- Cd2Pb3Se5 in R-3m, rhombohedral, uniaxially strained by -1% along [11-20]: SevenNet-0 (machine-learned potential) mean atomic volume 27 Å3/atom